With r2SCAN+rVV10 on rescaled rev-vdW-DF2 geometries, we obtain for N in a subsurface interstitial site below the Si-terminated (10-11) face of MoSi2 in its hexagonal form (nitrogen overlayer of 5.6 atoms/nm² (4 per cell), most loosely bound atom at its most stable interstitial site 2.15–4.3 Å deep, others left adsorbed) (remark: the same calculation in rev-vdW-DF2 missed its lab check on pure metals; the layer reconstructs the surface, and other reconstructions may be lower; reference state: metastable, as a structure with another adatom moved lies lower) an energy relative to the N adatom of 2.49 eV.